diamond cubic Si, S_Si-Te_Si complex, charge 0 by r2SCAN (remark: such values missed their lab check; one k-point can split like atoms by about 0.3 eV; the frozen core may make Si's shifts 10 to 20% too large) => initial-state Si 2p binding-energy shift from the perfect crystal (mean over 3 atoms 2.9 Å from the defect's centre) 0.62 eV, initial-state Si 2p binding-energy shift from the perfect crystal (mean over 3 atoms 3.5 Å from the defect's centre) 0.54 eV, initial-state Si 2p binding-energy shift from the perfect crystal (mean over 2 atoms 3.9 Å from the defect's centre) 0.16 eV, initial-state Si 2p binding-energy shift from the perfect crystal (mean over 2 atoms 4.2 Å from the defect's centre) 0.15 eV, initial-state Si 2p binding-energy shift from the perfect crystal (mean over 3 atoms 4.6 Å from the defect's centre) -0.01 eV, initial-state Si 2p binding-energy shift from the perfect crystal (mean over 3 atoms 5.3 Å from the defect's centre) 0.03 eV
alpha-quartz SiO2 (P3_221, No. 154), N_O-S_O complex, charge +1 by r2SCAN (remark: such values missed their lab check; the frozen core may make Si's shifts 10 to 20% too large) => initial-state Si 2p binding-energy shift from the perfect crystal (one atom 1.9 Å from the defect's centre, the lower in value of 2 sorts there) 1.10 eV, initial-state Si 2p binding-energy shift from the perfect crystal (one atom 1.9 Å from the defect's centre, the higher in value of 2 sorts there) 1.20 eV, initial-state Si 2p binding-energy shift from the perfect crystal (one atom 2.8 Å from the defect's centre) 1.42 eV, initial-state Si 2p binding-energy shift from the perfect crystal (one atom 3.4 Å from the defect's centre) 1.56 eV
4H-SiC (P63mc), P on Si's site next to interstitial N, 4H polytype, charge 0, on the Si site with 4 C at 1.89 to 1.90 Å by r2SCAN (remark: such values missed their lab check) => initial-state Si 2p binding-energy shift from the perfect crystal (mean over 2 atoms 3.1 Å from the defect's centre, the higher in value of 2 sorts there) 0.26 eV, initial-state Si 2p binding-energy shift from the perfect crystal (mean over 2 atoms 3.2 Å from the defect's centre) -0.14 eV, initial-state C 1s binding-energy shift from the perfect crystal (mean over 2 atoms 3.2 Å from the defect's centre) -0.24 eV, initial-state Si 2p binding-energy shift from the perfect crystal (one atom 3.5 Å from the defect's centre) 0.05 eV, initial-state Si 2p binding-energy shift from the perfect crystal (one atom 3.6 Å from the defect's centre) 0.12 eV, initial-state C 1s binding-energy shift from the perfect crystal (mean over 2 atoms 4.5 Å from the defect's centre) -0.32 eV